- non-crystalline InGaZnO4 formed by cooling at 270 kelvin per picosecond, O atom (bonded to 2 In and 2 Ga; 3.47 Å from the defect) at interstitial H (charge -1; as a hydroxyl; nearest metals Ga at 2.4 Å, In at 2.6 Å, In at 2.6 Å, Zn at 3.0 Å and Ga at 3.2 Å): DFT (r2SCAN) (remark: not checked against measurements; a learned potential made the glass; it may ionize in a larger cell; metals trap two of the electrons, and in HSE06 such forms are almost never as stable as charge +1; includes a lasting rearrangement of the glass; without the cell's charged background, about 0.2 eV higher per unit of positive charge; with the core hole its sign may differ) O 1s XPS binding energy shift (initial-state approximation) referenced to the mean of all O sites in the defect-free film -0.12 eV, initial-state O 1s core-level binding energy shift relative to the same atom in the defect-free structure 0.06 eV